Within harmonic transition-state theory on optB88-vdW//rev-vdW-DF2, HCOOH* → HCO* + OH* on CO-precovered Ir(211) (9.1 CO/nm²) (supercell area of 1.09 nm²) (remark: the same calculation in rev-vdW-DF2 missed its lab check on clean surfaces' barriers) is found to have a log10(kf/s⁻¹) at 200 °C of 0.8, a log10(kf/s⁻¹) at 300 °C of 3.0, a log10(kf/s⁻¹) at 400 °C of 4.5, a lg(k_rev/s⁻¹) at 300 °C, site-normalised, unit coverages of 7.0 and a log10(reaction probability per collision from the gas) at 300 °C, site blocking by the layer ignored of -9.1.

Within harmonic transition-state theory on RPBE//rev-vdW-DF2, the elementary step *Al(CH3CH(CH2)CH3)F → *Al(CH3CH(CH2)CH3) + *F on the Al termination of Ni2Al3(10-11) is found to have a log10(kf/s⁻¹) at 200 °C of 11.1, a log10(kf/s⁻¹) at 300 °C of 11.4, a log10(kf/s⁻¹) at 400 °C of 11.6 and a lg(k_rev/s⁻¹) at 300 °C, site-normalised, unit coverages of 8.3.

the reaction SiF3* → SiF2* + F* on Pt(111) was studied in harmonic transition-state theory on rev-vdW-DF2 (remark: this method missed its lab check on barriers), where its log10(kf/s⁻¹) at 200 °C equals -5.5, its log10(kf/s⁻¹) at 300 °C equals -2.3, its log10(kf/s⁻¹) at 400 °C equals -0.1 and its lg(k_rev/s⁻¹) at 300 °C, site-normalised, unit coverages equals 10.6.

Within harmonic transition-state theory on rev-vdW-DF2, HCOOH* dissociation to COOH* + H* on (CH3)3CN/Mo(110) with 1.7 (CH3)3CN species/nm² (supercell area of 1.75 nm²) (remark: this method missed its lab check on clean surfaces' barriers) is found to have a log10(kf/s⁻¹) at 200 °C of 11.0, a log10(kf/s⁻¹) at 300 °C of 11.5, a log10(kf/s⁻¹) at 400 °C of 11.8 and a lg(k_rev/s⁻¹) at 300 °C, site-normalised, unit coverages of 5.1.

Within harmonic transition-state theory on rev-vdW-DF2, the CO* → C* + O* reaction on the mixed aluminum/cobalt-terminated CoAl(110) carrying 6.6 CO nm⁻² (supercell area of 0.91 nm²) (remark: this method missed its lab check on clean surfaces' barriers; the layer rearranges into a higher form than its reference, and a lower one may exist) is found to have a log10(kf/s⁻¹) at 200 °C of -6.0, a log10(kf/s⁻¹) at 300 °C of -2.9, a log10(kf/s⁻¹) at 400 °C of -0.7 and a lg(k_rev/s⁻¹) at 300 °C, site-normalised, unit coverages of -2.9.

the reaction Ru(C2H5)Cp(CO)2* → Ru(C2H5)(CO)2* + (Cp)* on Ru(0001) precovered with 10.1 H per nm² (1.59 nm² cell) was studied in harmonic transition-state theory on rev-vdW-DF2 (remark: this method missed its lab check on clean surfaces' barriers; the barrier may be too high, as the path starts above the reactants' lowest state; the search may have missed a lower arrangement of the layer; DFT didn't follow the whole path; may be too fast, as any rise to the separated fragments isn't counted), where its log10(kf/s⁻¹) at 200 °C equals -1.3, its log10(kf/s⁻¹) at 300 °C equals 1.1, its log10(kf/s⁻¹) at 400 °C equals 2.8 and its log10(reaction probability per collision from the gas) at 300 °C, site blocking by the layer ignored equals 0.0.

the reaction Si3H8* → SiH3SiHSiH3* + H* on Si-terminated tetragonal WSi2(112) precovered with 14.5 F per nm² (1.24 nm² cell) was studied in harmonic transition-state theory on RPBE//rev-vdW-DF2 (remark: the surface itself rearranges; the layer rearranges into a lower form than its reference; the layer has a lower arrangement that the search missed; counts from the reactant's rearranged layer; the top may be too high, as its layer is in a higher form than the reactant's; may include a further rebuilding of the surface; the reactant is unbound in this method, so this means little), where its log10(kf/s⁻¹) at 200 °C equals -3.4, its log10(kf/s⁻¹) at 300 °C equals -0.8 and its log10(kf/s⁻¹) at 400 °C equals 1.1.

bond cleavage in adsorbed CH2C yielding CHC* + H* on the Mo/Si termination of tetragonal MoSi2(110) was studied in harmonic transition-state theory on rev-vdW-DF2 (remark: this method missed its lab check on barriers; a much lower path may exist), where its log10(kf/s⁻¹) at 200 °C equals -2.2, its log10(kf/s⁻¹) at 300 °C equals 0.5, its log10(kf/s⁻¹) at 400 °C equals 2.4 and its lg(k_rev/s⁻¹) at 300 °C, site-normalised, unit coverages equals 6.5.

the reaction of Al(CH3CH(CH2)CH3)2* with ZrCl4* to Al(CH3CH(CH2)CH3)2Cl* + ZrCl3* on the Al-terminated (110) face of D023 ZrAl3 was studied in harmonic transition-state theory on RPBE//rev-vdW-DF2 (remark: further bonds break past the saddle), where its base-10 logarithm of the per-site forward rate constant in s⁻¹ at 200 °C and unit coverages equals 0.9, its base-10 logarithm of the per-site forward rate constant in s⁻¹ at 300 °C and unit coverages equals 2.9, its base-10 logarithm of the per-site forward rate constant in s⁻¹ at 400 °C and unit coverages equals 4.4 and its lg(k_rev/s⁻¹) at 300 °C, site-normalised, unit coverages equals 7.9.

the dissociation of adsorbed CF4 into adsorbed CF3 and F on Co(0001) was studied in harmonic transition-state theory on optB88-vdW//rev-vdW-DF2 (remark: the same calculation in rev-vdW-DF2 missed its lab check on barriers), where its log10(kf/s⁻¹) at 200 °C equals -1.8, its log10(kf/s⁻¹) at 300 °C equals 0.9, its log10(kf/s⁻¹) at 400 °C equals 2.7, its lg(k_rev/s⁻¹) at 300 °C, site-normalised, unit coverages equals -4.2 and its log10 of the probability of reaction per surface impingement from the gas at 300 °C equals -12.1.

Within harmonic transition-state theory on r2SCAN+rVV10//rev-vdW-DF2, the reaction HCOOH* → HCOO* + H* on Rh(111) precovered with 1.9 (MeCp) per nm² (1.57 nm² cell) (remark: the same calculation in rev-vdW-DF2 missed its lab check on clean surfaces' barriers; the slab's lower magnetic state isn't used) is found to have a log10(kf/s⁻¹) at 200 °C of 12.7, a log10(kf/s⁻¹) at 300 °C of 12.8, a log10(kf/s⁻¹) at 400 °C of 12.8 and a lg(k_rev/s⁻¹) at 300 °C, site-normalised, unit coverages of 3.9.

AlCl3* → AlCl2* + Cl* on Br-precovered, Al-terminated Al3Ta(110) (7.2 Br/nm²) (supercell area of 1.4 nm²) was studied in harmonic transition-state theory on RPBE//rev-vdW-DF2 (remark: the surface itself rearranges; the layer has a lower arrangement that the search missed; may include a further rebuilding of the surface; may be too fast, as any rise to the separated fragments isn't counted; the reactant is unbound in this method, so this means little), where its log10(kf/s⁻¹) at 200 °C equals 4.0, its log10(kf/s⁻¹) at 300 °C equals 5.4 and its log10(kf/s⁻¹) at 400 °C equals 6.4.

Within harmonic transition-state theory on optB88-vdW//rev-vdW-DF2, the reaction CH3CO* → CH3C* + O* on Al/Cu-terminated η2-CuAl(001) (axes b < c < a) (remark: the same calculation in rev-vdW-DF2 missed its lab check on barriers) is found to have a log10(kf/s⁻¹) at 200 °C of 5.3, a log10(kf/s⁻¹) at 300 °C of 6.5, a log10(kf/s⁻¹) at 400 °C of 7.4 and a lg(k_rev/s⁻¹) at 300 °C, site-normalised, unit coverages of 1.6.

the decomposition of surface-bound Al(CH3)2 to surface-bound Al(CH3) and CH3 on aluminum-terminated NiAl(100) was studied in harmonic transition-state theory on r2SCAN+rVV10//rev-vdW-DF2 (remark: the same calculation in rev-vdW-DF2 missed its lab check on barriers), where its log10(kf/s⁻¹) at 200 °C equals 10.8, its log10(kf/s⁻¹) at 300 °C equals 11.1, its log10(kf/s⁻¹) at 400 °C equals 11.3 and its lg(k_rev/s⁻¹) at 300 °C, site-normalised, unit coverages equals 3.4.

the reaction TiCpCl3* → Ti(cyclo[CCHCHCHCH])Cl3* + H* on Al-terminated γ-TiAl(110) precovered with 5.8 C2H5 per nm² (1.37 nm² cell) was studied in harmonic transition-state theory on RPBE//rev-vdW-DF2 (remark: the surface itself rearranges; may include a further rebuilding of the surface; may be too fast, as any rise to the separated fragments isn't counted; the reactant is unbound in this method, so this means little), where its log10(kf/s⁻¹) at 200 °C equals -33.3, its log10(kf/s⁻¹) at 300 °C equals -25.4 and its log10(kf/s⁻¹) at 400 °C equals -19.8.

the reaction Cu(P(CH3)3)(Cp)* → Cu(Cp)* + P(CH3)3* on Al-terminated θ-CuAl2(001) precovered with 15.9 Al per nm² (supercell area of 1.83 nm²) was studied in harmonic transition-state theory on r2SCAN+rVV10//rev-vdW-DF2 (remark: the same calculation in rev-vdW-DF2 missed its lab check on clean surfaces' barriers; an adsorbed state may be short-lived; may be too fast, as any rise to the separated fragments isn't counted), where its log10(kf/s⁻¹) at 200 °C equals 7.2, its log10(kf/s⁻¹) at 300 °C equals 8.2 and its log10(kf/s⁻¹) at 400 °C equals 8.9.

the reaction HfH(cyclo[CCHCHCHCH])Cp(NH)* → HfHCp(NH)* + cyclo[CCHCHCHCH]* on Hf/N-terminated HfN(100) was studied in harmonic transition-state theory on RPBE//rev-vdW-DF2 (remark: only an estimate, as no saddle converged), where its log10(kf/s⁻¹) at 200 °C equals -2.0, its log10(kf/s⁻¹) at 300 °C equals 0.5, its log10(kf/s⁻¹) at 400 °C equals 2.3 and its lg(k_rev/s⁻¹) at 300 °C, site-normalised, unit coverages equals 6.8.

the reaction cyclo[C(CH3)N(CH3)SiN(CH3)]* → SiN(C(CH3)(NCH3))(CH3)* on Ni/Si-terminated NiSi(010) (axes b < a < c) was studied in harmonic transition-state theory on r2SCAN+rVV10//rev-vdW-DF2 (remark: the same calculation in rev-vdW-DF2 missed its lab check on barriers), where its log10(kf/s⁻¹) at 200 °C equals 10.9, its log10(kf/s⁻¹) at 300 °C equals 11.2, its log10(kf/s⁻¹) at 400 °C equals 11.5 and its log10 kb(300 °C) in s⁻¹, backward reaction equals 5.9.

Within harmonic transition-state theory on RPBE//rev-vdW-DF2, Si2H6(ads) → SiH3SiH2(ads) + H(ads) on Si-terminated Mo3Si(110), PF3-precovered at 3.7 nm⁻² (supercell area of 1.35 nm²) (remark: the layer rearranges into a higher form than its reference, and a lower one may exist; the reactant is unbound in this method, so this means little) is found to have a log10(kf/s⁻¹) at 200 °C of 12.3, a log10(kf/s⁻¹) at 300 °C of 12.5 and a log10(kf/s⁻¹) at 400 °C of 12.7.

Within harmonic transition-state theory on RPBE//rev-vdW-DF2, cyclo[C(CH3)(NCH3)N(CH3)Si]_ad → SiC(CH3)(NCH3)2_ad on the (111) surface of Ni (remark: a bond is so stretched that an adsorbate may be little more than its pieces; probably too high; only an estimate, as no saddle converged; further bonds break past the saddle) is found to have a log10(kf/s⁻¹) at 200 °C of -0.9, a log10(kf/s⁻¹) at 300 °C of 1.5 and a log10(kf/s⁻¹) at 400 °C of 3.2.

HfI4_ad + H_ad → HfI3_ad + HI_ad on HfSi(210) (Si-terminated, b < c < a) was studied in harmonic transition-state theory on optB88-vdW//rev-vdW-DF2 (remark: the same calculation in rev-vdW-DF2 missed its lab check on barriers), where its base-10 logarithm of the per-site forward rate constant in s⁻¹ at 200 °C and unit coverages equals -7.5, its base-10 logarithm of the per-site forward rate constant in s⁻¹ at 300 °C and unit coverages equals -3.8, its base-10 logarithm of the per-site forward rate constant in s⁻¹ at 400 °C and unit coverages equals -1.3 and its lg(k_rev/s⁻¹) at 300 °C, site-normalised, unit coverages equals 7.7.

TiF4* → TiF3* + F* on Si-terminated C54-TiSi2(111) with 10.3 Cl/nm² preadsorbed (supercell area of 1.36 nm²) was studied in harmonic transition-state theory on rev-vdW-DF2 (remark: this method missed its lab check on clean surfaces' barriers; the surface itself rearranges; the layer rearranges into a lower form than its reference; counts from the reactant's rearranged layer; the top may be too high, as its layer is in a higher form than the reactant's; may include a further rebuilding of the surface; a lower path, on which other bonds change too, may exist; only an estimate, as no saddle converged; may be too fast, as any rise to the separated fragments isn't counted), where its log10(kf/s⁻¹) at 200 °C equals -15.2, its log10(kf/s⁻¹) at 300 °C equals -10.6 and its log10(kf/s⁻¹) at 400 °C equals -7.3.

the reaction TiCpCl3* → TiCpCl2* + Cl* on Al-terminated Al3Ti(110) precovered with 17.1 Al per nm² (supercell area of 1.4 nm²) was studied in harmonic transition-state theory on RPBE//rev-vdW-DF2 (remark: the path may rise further; only an estimate, as no saddle converged; may be too fast, as any rise to the separated fragments isn't counted), where its log10(kf/s⁻¹) at 200 °C equals 8.7, its log10(kf/s⁻¹) at 300 °C equals 9.4, its log10(kf/s⁻¹) at 400 °C equals 9.8 and its log10 of the probability of reaction per surface impingement from the gas at 300 °C equals -8.2.

Within harmonic transition-state theory on RPBE//rev-vdW-DF2, cyclo[C(CH2CH3)CH2CH2CH2CH]* → cyclo[C(CH2CH3)CH2CH2CHCH]* + H* on Al/Ru-terminated RuAl(110) (remark: the reactant is unbound in this method, so this means little) is found to have a log10(kf/s⁻¹) at 200 °C of 9.7, a log10(kf/s⁻¹) at 300 °C of 10.3 and a log10(kf/s⁻¹) at 400 °C of 10.7.